First-principles data

Formula & Symmetry & Theory & Remark & E$_f$ [eV per atom] \\
\hline
tetragonal NiCuNbTa & P4mm, #99 & PBEsol & - & -0.04 \\
Cs3AgO2 & Ibam & r2SCAN+D3(BJ) & doubtful: it includes the strain energy of another functional's geometry & -0.98 \\
trigonal Mo$_3$NbC$_2$N$_2$ & P$\bar{3}$m1, #164 & optB88-vdW & doubtful: it includes the strain energy of another functional's geometry & -0.47 \\
rhombohedral CsAsS$_2$ & R$\bar{3}$m, #166 & MACE-MPA-0 (machine-learned potential) & - & -0.45 \\
rhombohedral ZnMg$_3$S$_2$Se$_2$ & R3m, #160 & r2SCAN+D3(BJ) & - & -1.38 \\
monoclinic LaAcK$_2$S$_4$ & P2/m, #10 & PBEsol & - & -1.92 \\
SnTa2S4Se2 & C2/m & HSE06+D3(BJ) & - & -0.88 \\
monoclinic La$_3$KCs$_2$Se$_6$ & C2/m, #12 & PET-MAD-S 1.6 (machine-learned potential) & - & -2.11 \\